First-principles data

ScRuAuZn [Pmmm, orthorhombic]; r²SCAN; states at the Fermi level 0.22 per eV per atom
YMg2Au [Cmcm]; r²SCAN; states at the Fermi level 0.58 per eV per atom
Nb₃WMo [C2/m, monoclinic]; r²SCAN; states at the Fermi level 0.70 per eV per atom
BaCu₂P₂ [I4/mmm, tetragonal]; r²SCAN; states at the Fermi level 0.13 per eV per atom
MoFe₁₄Ge [Cmmm, orthorhombic]; r²SCAN; states at the Fermi level 0.62 per eV per atom
Mn2NbAl [P4/mmm]; r²SCAN; states at the Fermi level 0.54 per eV per atom
Sc₆Ni₅Zn [Cmmm, orthorhombic]; r²SCAN; states at the Fermi level 0.65 per eV per atom
Sc₃Rh₃GeAs₂ [P6̄2m, hexagonal]; r²SCAN; states at the Fermi level 0.55 per eV per atom